At the r²SCAN level, hexagonal TiAgIn (#194) shows a calculated bandgap energy of 0.00 eV.